First-principles data

(110)-oriented zinc dibromide surface [No. 122], 8.2 Å thin film by DFT-PBEsol -> ionization energy 7.1 eV